{"formula": "BaCaAs12", "sg": "Pm", "xc": "optB88-vdW", "E_f [eV/atom]": -0.2}
{"formula": "Br₃ClCuRb₂", "sg": "Amm2", "xc": "GGA-PBEsol", "remark": "not the ground state", "E_f [eV/atom]": -1.3}
{"formula": "Br₄ClI₃Pb₄", "sg": "Cm", "xc": "HSE06", "remark": "doubtful: it includes the strain energy of another functional's geometry", "E_f [eV/atom]": -1.0}
{"formula": "GeMg₃Pt₃", "sg": "R3̄m", "xc": "HSE06", "E_f [eV/atom]": -0.7}
{"formula": "CaCuAs", "sg": "P63/mmc", "xc": "MS0", "E_f [eV/atom]": -0.8}
{"formula": "Ga₂In₂S₃Se", "sg": "Cm", "xc": "HSE06+D3(BJ)", "E_f [eV/atom]": -0.7}
{"formula": "Al₅As₂N₂Sb", "sg": "R3m", "xc": "PET-OMAD-S (machine-learned potential)", "E_f [eV/atom]": -0.3}
{"formula": "Be₃S₅Zn₂", "sg": "R3m", "xc": "GGA-PBEsol", "E_f [eV/atom]": -1.0}
{"formula": "Al₂Te₅", "sg": "Cmc2₁", "xc": "r2SCAN+rVV10", "E_f [eV/atom]": -0.4}
{"formula": "BaPbS₂", "sg": "Pm", "xc": "optB88-vdW", "E_f [eV/atom]": -1.6}
{"formula": "PSe₄Zn₂", "sg": "I4̄2m", "xc": "MS1", "remark": "doubtful: it includes the strain energy of another functional's geometry", "E_f [eV/atom]": -0.2}
{"formula": "Ba₂Zn₃", "sg": "P3̄m1", "xc": "PET-OMat-S (machine-learned potential)", "E_f [eV/atom]": -0.2}
{"formula": "ordered Mg₀.₅Zn₀.₅Ag", "sg": "P4/mmm", "xc": "HSE06", "remark": "doubtful: it includes the strain energy of another functional's geometry", "E_f [eV/atom]": -0.1}
{"formula": "GePbS₃SeSn₂", "sg": "Pm", "xc": "SOGGA", "E_f [eV/atom]": -0.4}
{"formula": "Ag₂MgSe₄Sn", "sg": "P4̄2m", "xc": "SevenNet-l3i5 (machine-learned potential)", "E_f [eV/atom]": -0.5}
{"formula": "Hf2ZrTiSe8", "sg": "P3m1", "xc": "HSE06+D3(BJ)", "E_f [eV/atom]": -1.5}